Simulation summary

compound; symmetry; method; remark; formation energy [eV/atom]
CuSn; P6/mmm; PET-OMat-S (machine-learned potential); -; 0.0
tetragonal ordered Mg0.5Zn0.5SiP2; No. 82; hybrid DFT (HSE06); -; -0.4
VIr3; Pm-3m; SCAN; -; -0.6
hexagonal MgAg3B; No. 194; DFT (PBEsol); -; 0.2
rhombohedral Mg2B; No. 166; DFT (r2SCAN); -; -0.1
orthorhombic Ag4Al; No. 65; DFT (LDA); doubtful: it includes the strain energy of another functional's geometry; 0.1
cubic Ru4Cu3NiP4; No. 215; DFT (PBEsol); -; -0.4
monoclinic Ti2HgCl4; No. 12; DFT (LDA); -; -1.5
Sn2S2SeTe; P3m1; optB88-vdW; -; -0.3
monoclinic PtPdPb; No. 12; DFT (PBEsol); -; -0.1
RuCo5; P-62m; DFT (r2SCAN); doubtful; 0.1
orthorhombic GaSeS; No. 53; DFT (LDA); doubtful: it includes the strain energy of another functional's geometry; -0.5
trigonal Hf2SnSe4Te2; No. 156; optB88-vdW; doubtful: it includes the strain energy of another functional's geometry; -0.9
ZrVCu2Ge4; P4mm; hybrid DFT (HSE06); doubtful: it includes the strain energy of another functional's geometry; -0.3
monoclinic CaMg3C6; No. 6; DFT (PBEsol); -; 0.1
tetragonal Ga5NAs4; No. 82; hybrid DFT (HSE06); -; -0.4
SrYAlGa3; R3m; DFT (PBEsol); -; -0.5
tetragonal ordered W0.5Mo0.5Ru; No. 123; DFT (r2SCAN); -; 0.1
trigonal Sn2TiS3Se3; No. 156; rVV10; -; -0.6
tetragonal Mg4Zn2GeO8; No. 139; MACE-MPA-0 (machine-learned potential); -; -2.3
CdMg3SeTe3; P3m1; DFT (r2SCAN); -; -1.0
cubic TiAlCo4; No. 216; DFT (r2SCAN); doubtful; -0.3
Ti2LiSb3; P-4m2; DFT (r2SCAN); -; -0.4
tetragonal CuHf2As3; No. 115; N12; -; -0.7